DFT results

Task: estimate the r²SCAN+rVV10 result for the (0001) surface of layered hexagonal (P63/mmc) GaN (bare, most stable termination found) (remark: not checked against measurements).
Answer: surface energy 0.64 J/m2